At the HSE06 level, BaSr3Rh2H10 [Pmm2] shows an energy of mixing from Sr2RhH5 and Ba2RhH5 in the I4mm structure of 7.531 meV/atom.